{"formula": "GeSi8C", "sg": "Cm, #8", "case": "neutral Si-on-Ge antisite (Si_Ge), relative to the pure elements, supercell of 60 atoms", "xc": "PET-OMAD-S (machine-learned potential)", "formation energy [eV]": -0.1}
{"formula": "La2AgAu3Sn4", "sg": "P-4m2, #115", "case": "neutral La vacancy (V_La), relative to the pure elements, supercell of 30 atoms", "xc": "PET-OMat-S (machine-learned potential)", "formation energy [eV]": 3.2}
{"formula": "GeSi5", "sg": "P2/c, #13", "case": "neutral Si vacancy (V_Si) (site 2 of 3), 48-atom cell, Ge-rich growth conditions", "xc": "r2SCAN", "formation energy [eV]": 3.9}
{"formula": "PtAu7", "sg": "Fm-3m, #225", "case": "neutral Au self-interstitial (Au_i), 32-atom cell, Pt-rich growth conditions", "xc": "r2SCAN+SOC", "formation energy [eV]": 4.0}
{"formula": "silicon phosphide", "sg": "P-3m1, #164", "case": "neutral Si self-interstitial (Si_i), 36-atom cell, P-rich growth conditions", "xc": "optB88-vdW", "remark": "doubtful: it includes the strain energy of another functional's geometry", "formation energy [eV]": 3.1}
{"formula": "Sc3Ir3BGe2", "sg": "P31m", "case": "neutral B-on-Ge antisite, 27-atom cell, from the pure elements", "xc": "r2SCAN", "formation energy [eV]": 1.1}
{"formula": "CdBiSb", "sg": "P1, #1", "case": "neutral Cd vacancy (V_Cd) (site 2 of 2), relative to the pure elements, supercell of 36 atoms", "xc": "PBEsol", "formation energy [eV]": 0.4}
{"formula": "RuIrO4", "sg": "I41md", "case": "neutral Ru vacancy, 24-atom cell, from the pure elements", "xc": "vdW-DF2", "remark": "doubtful: it includes the strain energy of another functional's geometry", "formation energy [eV]": 4.2}
{"formula": "Ru3GaAl2", "sg": "Cmmm, #65", "case": "neutral Ru vacancy (V_Ru) (next to 6 Al and 2 Ga), relative to the pure elements, supercell of 24 atoms", "xc": "r2SCAN", "formation energy [eV]": 1.5}
{"formula": "Cd2Hg2STe3", "sg": "Pmm2, #25", "case": "neutral Hg vacancy (V_Hg) (next to 4 Te), relative to the pure elements, supercell of 32 atoms", "xc": "LDA", "remark": "doubtful: it includes the strain energy of another functional's geometry", "formation energy [eV]": 1.8}
{"formula": "Fe6BSi2", "sg": "P31m, #157", "case": "neutral Si vacancy (V_Si), relative to the pure elements, supercell of 27 atoms", "xc": "N12", "remark": "doubtful: it includes the strain energy of another functional's geometry", "formation energy [eV]": 3.6}
{"formula": "Si7Ge2Sn5", "sg": "Cm, #8", "case": "neutral Ge vacancy (V_Ge) (next to 1 Si and 3 Sn), relative to the pure elements, supercell of 42 atoms", "xc": "AM05", "remark": "doubtful: it includes the strain energy of another functional's geometry", "formation energy [eV]": 1.4}
{"formula": "PdSi3P4", "sg": "I-42m", "case": "neutral P vacancy, 32-atom cell, from the pure elements", "xc": "SevenNet-0 (machine-learned potential)", "formation energy [eV]": 0.3}
{"formula": "In2Ga3P3S3", "sg": "Pm", "case": "neutral S vacancy (2-fold site), 33-atom cell, from the pure elements", "xc": "SevenNet-0+D3(BJ) (machine-learned potential)", "formation energy [eV]": 1.0}
{"formula": "Na2Ba2UO2S4", "sg": "P-1", "case": "neutral Ba vacancy, 44-atom cell, from the pure elements", "xc": "PET-OMat-S (machine-learned potential)", "formation energy [eV]": 5.8}
{"formula": "Pt3Ni3Ge4", "sg": "Amm2, #38", "case": "neutral Ni vacancy (V_Ni) (9-fold site), relative to the pure elements, supercell of 30 atoms", "xc": "AM05", "remark": "doubtful: it includes the strain energy of another functional's geometry", "formation energy [eV]": 1.0}
{"formula": "BaCuCrTe3", "sg": "P2_1/m, #11", "case": "neutral Ba vacancy (V_Ba), relative to the pure elements, supercell of 24 atoms", "xc": "r2SCAN+rVV10", "remark": "doubtful: it includes the strain energy of another functional's geometry", "formation energy [eV]": 4.5}
{"formula": "potassium hexachloroniobate(IV)", "sg": "P-3m1, #164", "case": "neutral Nb self-interstitial (Nb_i), relative to the pure elements, supercell of 27 atoms", "xc": "LDA", "remark": "doubtful: it includes the strain energy of another functional's geometry", "formation energy [eV]": -0.2}
{"formula": "Cd2Zn3S2Te3", "sg": "R3m, #160", "case": "neutral Zn self-interstitial (Zn_i), relative to the pure elements, supercell of 30 atoms", "xc": "PET-OMAD-S (machine-learned potential)", "formation energy [eV]": 1.1}
{"formula": "Sb3AsTe3", "sg": "C2/m, #12", "case": "neutral Sb-on-As antisite (Sb_As), relative to the pure elements, supercell of 42 atoms", "xc": "TM", "remark": "doubtful: it includes the strain energy of another functional's geometry", "formation energy [eV]": -0.2}
{"formula": "PdZn3", "sg": "C2/m, #12", "case": "neutral N at an interstitial site (N_i), 32-atom cell, Pd-rich growth conditions", "xc": "HSE06", "remark": "doubtful: it includes the strain energy of another functional's geometry", "formation energy [eV]": 2.3}
{"formula": "Ca2Cu3InGa4", "sg": "P-4m2, #115", "case": "neutral Ga-on-Ca antisite (Ga_Ca), relative to the pure elements, supercell of 30 atoms", "xc": "r2SCAN", "formation energy [eV]": 2.2}
{"formula": "ZrWGe", "sg": "Pnma, #62", "case": "neutral He at an interstitial site (He_i), relative to the pure elements, supercell of 24 atoms", "xc": "HSE06", "remark": "doubtful: it includes the strain energy of another functional's geometry", "formation energy [eV]": 4.4}
{"formula": "U2PtC2", "sg": "I4/mmm, #139", "case": "neutral U vacancy (V_U), relative to the pure elements, supercell of 25 atoms", "xc": "PBEsol", "formation energy [eV]": 3.8}
{"formula": "RhMn3Te8", "case": "neutral Mn vacancy (V_Mn) in a sheet, relative to the pure elements, supercell of 36 atoms", "xc": "HSE06", "remark": "doubtful: it includes the strain energy of another functional's geometry", "formation energy [eV]": 2.8}
{"formula": "Ba3YHf2O9", "sg": "P-3m1, #164", "case": "neutral Hf vacancy (V_Hf), relative to the pure elements, supercell of 30 atoms", "xc": "r2SCAN", "formation energy [eV]": 19.6}
{"formula": "MgCdZn2O4", "sg": "I-4, #82", "case": "neutral Zn-on-Cd antisite (Zn_Cd), relative to the pure elements, supercell of 32 atoms", "xc": "r2SCAN+rVV10", "remark": "doubtful: it includes the strain energy of another functional's geometry", "formation energy [eV]": -0.8}
{"formula": "NiCu7", "sg": "P2/m", "case": "neutral Cu vacancy (site 4 of 5), 32-atom cell, Ni-rich", "xc": "optB86b-vdW", "remark": "doubtful: it includes the strain energy of another functional's geometry", "formation energy [eV]": 1.2}
{"formula": "Ca2Pt3Sb", "sg": "R-3m", "case": "neutral Sb-on-Ca antisite, 24-atom cell, from the pure elements", "xc": "HSE06", "remark": "doubtful: it includes the strain energy of another functional's geometry", "formation energy [eV]": 1.7}
{"formula": "TaNbAsP", "sg": "Pc, #7", "case": "neutral Nb-on-Ta antisite (Nb_Ta) (site 2 of 2), relative to the pure elements, supercell of 32 atoms", "xc": "PBEsol", "formation energy [eV]": -0.2}
{"formula": "Zr2S3", "sg": "P-31c, #163", "case": "neutral S vacancy (V_S), 40-atom cell, Zr-rich growth conditions", "xc": "HSE06", "remark": "doubtful: it includes the strain energy of another functional's geometry", "formation energy [eV]": 1.4}
{"formula": "Ni5GeAs", "sg": "P4/mmm, #123", "case": "neutral As self-interstitial (As_i), relative to the pure elements, supercell of 28 atoms", "xc": "AM05", "remark": "doubtful: it includes the strain energy of another functional's geometry", "formation energy [eV]": 2.1}